Calculated properties

Q: What does GGA-PBEsol give for the (001) face of tetragonal lithium metagallate (LiGaO2) in #141 (4.3 Å film)?
A: The calculated smallest direct gap is 1.343 eV.
As measured, bulk LiGaO2 (orthorhombic, Pna21) has a band gap of 5.6 eV.

Task: estimate the r²SCAN result for 4H-metallic silver (0001) in #194 (4.7 Å film) (remark: doubtful).
Answer: work function 4.63 eV
When Ag (phase not stated) is measured, the work function is 4.6 eV (polycrystal, Richardson value with fitted prefactor, thermionic emission).